DFT results

When the (100) face of LiVO2(OH)2 in No. 15 is calculated with r2SCAN+rVV10, the surface energy is 0.44 J/m².
We ran r2SCAN meta-GGA on the (0001) face of lead aluminum sulfide (PbAl2S3) in No. 162 and found that its surface energy is 0.20 J/m².
We ran r2SCAN meta-GGA on the (112) face of Ru2TaSn intermetallic in No. 139 and found that its surface energy is 1.60 J/m².
When the (011) surface of OsAsP in Pmn21 is calculated with r2SCAN meta-GGA (remark: may be polar), the surface energy is 1.86 J/m².
When the (101) surface of Zr14NbAg2Hg2Sn in P42/m is calculated with r2SCAN+rVV10, the surface energy is 2.07 J/m².
We ran r2SCAN meta-GGA on the (100) face of silver copper iodide (Ag5Cu2I8) in No. 111 and found that its surface energy is 0.13 J/m².
When the (101) face of (CO2)(SO2F2) in No. 113 is calculated with r2SCAN+rVV10, the surface energy is 0.11 J/m².
When the (11-1) face of TaTe2I2 in No. 12 is calculated with r2SCAN+rVV10, the surface energy is 0.17 J/m².
When the (10-17) surface of La4YON4 in R-3m is calculated with r2SCAN+rVV10, the surface energy is 1.07 J/m².
When the (001) surface of Ni5Mo7O26 in P2 is calculated with r2SCAN+U+rVV10, the surface energy is 0.40 J/m².
When the (11-1) face of strontium tin arsenide (SrSnAs2) in No. 15 is calculated with r2SCAN+rVV10 (remark: perhaps lowered by a distortion), the surface energy is 0.67 J/m².
When the (001) face of cesium copper scandium selenide (CsCuSc2Se4) in No. 63 is calculated with r2SCAN+rVV10, the surface energy is 0.53 J/m².